First-principles data

Compound  Case  Functional  Remark  Result
amorphous In-Ga-Zn oxide (In:Ga:Zn = 1:3:2)  In atom (neighbours O at 2.04, 2.05, 2.09 and 2.09 Å; nearest metal Ga at 2.83 Å; 4.62 Å from the defect) at an O vacancy holding one H (charge 0; as H on metal; the missing O was bonded to 2 Ga and 1 Zn; nearest metals Ga at 1.7 Å, Zn at 2.0 Å, Ga at 2.8 Å, Ga at 3.3 Å and Ga at 3.3 Å)  DFT (r2SCAN)  a learned potential made the glass; it may ionize in a larger cell; this form is never the stable one in HSE06  net s spin on the atom (in its PAW sphere) 0.008 electrons; net p spin on the atom (in its PAW sphere) 0.002 electrons; net d spin on the atom (in its PAW sphere) 0.005 electrons
amorphous InGaZnO4  O atom (neighbours Ga at 1.84 Å (which has 4 O), In at 2.17 Å (6 O), In at 2.21 Å (4 O); 2.61 Å from the defect) at an O vacancy (charge +1; the missing O was bonded to 3 In and 1 Ga; nearest metals In at 2.0 Å, In at 2.1 Å, In at 2.4 Å, Ga at 2.4 Å and Ga at 2.9 Å)  HSE06 on r²SCAN geometries  a learned potential made the glass; this form is never the stable one in HSE06  net s spin on the atom (in its PAW sphere) 0.007 electrons; net p spin on the atom (in its PAW sphere) 0.050 electrons